## Ce2NI3 in C2/m
r2SCAN+rVV10 shifted to the HSE06 gap results
theoretical absorption onset energy minus bandgap: 0.03 eV
photon energy at which the direct absorption coefficient reaches 10 μm⁻¹: 1.62 eV
α_direct at λ = 589 nm: 12 per μm
theoretical maximum power conversion efficiency of a 0.5 μm thick solar cell from direct absorption: 29.4 %